Calculated properties

Calculations on BeSnP2 (Pna21) with HSE06 with spin-orbit coupling where it matters, at 300 K yield a density-of-states mass of the electrons in HSE06 of 0.82 mₑ.
With HSE06 with spin-orbit coupling where it matters, at 300 K, we obtain for PbSn2PoTe2 (I4/mmm) a density-of-states mass of the electrons in HSE06 of 1.34 mₑ.
Calculations on Si6As8Se3 (P31m) (carriers: electrons) with HSE06 with spin-orbit coupling where it matters, at 300 K yield a density-of-states mass of the electrons in HSE06 of 1.80 mₑ.
Calculations on ecandrewsite (zinc metatitanate) (carriers: electrons) with HSE06 with spin-orbit coupling where it matters, at 300 K yield a density-of-states mass of the electrons in HSE06 of 12.05 mₑ.
With HSE06 with spin-orbit coupling where it matters, at 300 K, we obtain for InSiPSe (R3m) a density-of-states mass of the electrons in HSE06 of 2.19 mₑ.
With HSE06 with spin-orbit coupling where it matters, at 300 K, we obtain for SrCdO2 (P3m1) a density-of-states mass of the electrons in HSE06 of 0.33 mₑ.
With HSE06 with spin-orbit coupling where it matters, at 300 K, we obtain for ordered Ga0.5Al0.5GeSi2Te (R3m) a density-of-states mass of the electrons in HSE06 of 2.37 mₑ.